Calculated properties

Q: What does r2SCAN give for BaBiAsB2O7 (R3)?
A: The density is 5.669 g/cm³, the mean distance to the nearest neighbour is 1.644 Å, the lattice constant a is 5.015 Å, the lattice constant c is 22.39 Å, the mean distance from As to its 3 nearest neighbours is 1.780 Å and the mean distance from Bi to its 3 nearest neighbours is 2.068 Å.

Q: What does PBEsol give for HfMo (Fd$\bar{3}$m)?
A: The density is 12.96 g/cm³, the mean distance to the nearest neighbour is 2.837 Å, the lattice constant a is 6.553 Å and the mean distance from the Mo site to its 8 nearest neighbours is 2.837 Å.

Q: What does r2SCAN give for AgCu$_5$ (P4/mmm) (-1.5% uniaxial deformation along [110])?
A: The density is 9.466 g/cm³, the mean distance to the nearest neighbour is 2.524 Å and the longest distance from Cu to its first shell of neighbours is 2.750 Å.

Task: estimate the r2SCAN result for KHClI (Pm) (4 GPa).
Answer: density 3.346 g/cm³, mean distance to the nearest neighbour 2.004 Å, shortest distance from K to its first shell of neighbours 3.116 Å, longest distance from K to its first shell of neighbours 3.440 Å and change in volume -32.27 %

Task: estimate the r2SCAN result for zinc-blende SiGe (F$\bar{4}$3m) (+2.25% uniaxial deformation along [110]).
Answer: density 3.873 g/cm³, mean distance to the nearest neighbour 2.402 Å, shortest distance from Si to its first shell of neighbours 2.402 Å, longest distance from Si to its first shell of neighbours 2.422 Å and mean transverse strain -0.418 %

Q: What does r2SCAN give for Cs2ThIBr5 (Cm)?
A: The density is 4.553 g/cm³, the mean distance to the nearest neighbour is 3.107 Å, the lattice constant a is 14.21 Å, the lattice constant b is 8.036 Å, the lattice constant c is 6.544 Å and the β of the conventional cell is 90.80 °.

Task: estimate the r2SCAN result for W$_2$RhCuAl$_8$ (P312).
Answer: density 7.081 g/cm³, mean distance to the nearest neighbour 2.688 Å, lattice constant a 4.839 Å, lattice constant c 8.673 Å and mean distance from the Rh site to its 12 nearest neighbours 2.746 Å

Task: estimate the r2SCAN result for CaZn$_3$O$_4$ (P$\bar{4}$m2).
Answer: density 4.753 g/cm³, mean distance to the nearest neighbour 2.020 Å, lattice constant a 3.384 Å, lattice constant c 9.159 Å and mean distance from the Ca site to its 4 nearest neighbours 2.208 Å

Q: What does r2SCAN give for YPb2NbO6 (C2/m)?
A: The density is 7.988 g/cm³, the mean distance to the nearest neighbour is 2.130 Å, the lattice constant a is 10.02 Å, the lattice constant b is 5.859 Å, the lattice constant c is 5.977 Å and the β of the conventional cell is 124.9 °.

Q: What does r2SCAN give for Ge (Pbam)?
A: The density is 5.077 g/cm³, the mean distance to the nearest neighbour is 2.436 Å, the lattice constant a is 7.603 Å, the lattice constant b is 12.44 Å, the lattice constant c is 4.018 Å and the mean distance from the Ge site to its 4 nearest neighbours is 2.461 Å.
When Ge (diamond, Fd-3m) is measured, the density is 5.36 g/cm³ (293 K).

Task: estimate the r2SCAN result for TiW$_3$CN$_3$ (Amm2).
Answer: density 13.46 g/cm³, mean distance to the nearest neighbour 2.166 Å, lattice constant a 2.804 Å, lattice constant b 5.757 Å, lattice constant c 9.989 Å and mean distance from the Ti site to its 6 nearest neighbours 2.181 Å

Task: estimate the r2SCAN result for Cu3AlNi2O6 (C2/m).
Answer: density 5.855 g/cm³, mean distance to the nearest neighbour 1.843 Å, lattice constant a 5.036 Å, lattice constant b 8.629 Å, lattice constant c 5.858 Å and β of the conventional cell 106.2 °

Q: What does r2SCAN give for LaZrCu$_2$Ga$_2$ (P$\bar{6}$m2)?
A: The density is 7.104 g/cm³, the mean distance to the nearest neighbour is 2.663 Å, the lattice constant a is 4.274 Å, the lattice constant c is 7.339 Å and the mean distance from the La site to its 14 nearest neighbours is 3.376 Å.

Task: estimate the r2SCAN result for TaNbPd$_3$ (Cmcm).
Answer: density 12.40 g/cm³, mean distance to the nearest neighbour 2.784 Å, lattice constant a 3.990 Å, lattice constant b 19.94 Å, lattice constant c 3.993 Å and mean distance from the Pd site to its 12 nearest neighbours 2.825 Å

Q: What does PBEsol give for BaSiF$_6$ (Fm$\bar{3}$m)?
A: The density is 3.000 g/cm³, the mean distance to the nearest neighbour is 1.811 Å and the lattice constant a is 8.521 Å.
Experimentally, BaSiF6 (R-3m) has a density of 4.279 g/cm³ (listed as specific gravity).

Task: estimate the r2SCAN+D3(BJ) result for Pt3Se4TeS (Cm).
Answer: density 9.265 g/cm³, mean distance to the nearest neighbour 2.494 Å, lattice constant a 6.507 Å, lattice constant b 11.28 Å, lattice constant c 5.183 Å and β of the conventional cell 90.56 °

Task: estimate the r2SCAN result for MgCu$_2$GeTeSe$_3$ (Cm).
Answer: density 5.094 g/cm³, mean distance to the nearest neighbour 2.453 Å, lattice constant a 8.263 Å, lattice constant b 8.238 Å, lattice constant c 6.949 Å and β of the conventional cell 125.8 °

Q: What does r2SCAN give for HgCdSn$_2$Se$_4$ (C2/m)?
A: The density is 6.918 g/cm³, the mean distance to the nearest neighbour is 2.753 Å, the lattice constant a is 13.95 Å, the lattice constant b is 4.158 Å, the lattice constant c is 7.227 Å and the β of the conventional cell is 97.22 °.

Task: estimate the r2SCAN result for CsLuO$_2$ (R$\bar{3}$m).
Answer: density 7.920 g/cm³, mean distance to the nearest neighbour 2.481 Å, lattice constant a 3.472 Å, lattice constant c 20.48 Å and mean distance from the Lu site to its 6 nearest neighbours 2.290 Å
Experiment gives CsLuO2 (phase not stated) a density of 7.8 g/cm³.

Task: estimate the r2SCAN result for RuNiSi$_2$ (P4mm).
Answer: density 7.331 g/cm³, mean distance to the nearest neighbour 2.328 Å, lattice constant a 3.104 Å, lattice constant c 5.075 Å and mean distance from the Ru site to its 6 nearest neighbours 2.458 Å

Q: What does PBEsol give for AgGaTe2 (P1)?
A: The density is 6.107 g/cm³, the mean distance to the nearest neighbour is 2.638 Å, the lattice constant a is 4.228 Å, the lattice constant b is 7.707 Å, the lattice constant c is 7.996 Å and the mean distance from Ag to its 4 nearest neighbours is 2.764 Å.
Measurements on AgGaTe2 (chalcopyrite, I-42d) find a density of 6.05 g/cm³ (X-ray).

Q: What does r2SCAN give for LiRh$_2$Ga (Fm$\bar{3}$m)?
A: The density is 9.182 g/cm³, the mean distance to the nearest neighbour is 2.550 Å, the lattice constant a is 5.890 Å and the mean distance from the Ga site to its 8 nearest neighbours is 2.550 Å.

Q: What does r2SCAN give for Rb2TeCl6 (I4/m)?
A: The density is 3.096 g/cm³, the mean distance to the nearest neighbour is 2.774 Å, the lattice constant a is 7.283 Å, the lattice constant c is 10.34 Å and the mean distance from Cl to its nearest neighbour is 2.551 Å.
When Rb2TeCl6 (Fm-3m) is measured, the density is 3.146 g/cm³.

Q: What does HSE06 give for InGa$_2$AlP$_4$ (I$\bar{4}$)?
A: The density is 3.887 g/cm³, the mean distance to the nearest neighbour is 2.390 Å, the lattice constant a is 5.579 Å, the lattice constant c is 11.12 Å and the mean distance from the P site to its 4 nearest neighbours is 2.415 Å.